Calculated properties

With harmonic transition-state theory on r2SCAN+rVV10//rev-vdW-DF2, we obtain for SiH_ads → H_ads + Si_ads on the (111) surface of nickel (remark: the same calculation in rev-vdW-DF2 missed its lab check on barriers; the saddle is mainly another motion than the bond's breaking) a log10 of the forward rate constant in s⁻¹ (200 °C) of 7.1, a log10 of the forward rate constant in s⁻¹ (300 °C) of 8.2, a log10 of the forward rate constant in s⁻¹ (400 °C) of 9.0 and a log10 of the backward rate constant in s⁻¹ (300 °C, per site at unit coverages) of 7.0.